First-principles data

Within HSE06, an As atom (bonded to 1 Al at 2.42 Å, 1 As at 2.52 Å, 1 Ga at 2.64 Å and 1 In at 2.66 Å; 1.3 Å into the In0.5Ga0.5As from the interface) in a stack of Al2O3/As-terminated In0.5Ga0.5As(001) (remark: one small model of the interface; the alloy is an ordered stand-in) is found to have an IAO-derived net atomic charge q(As) in the ground state of -0.18 e.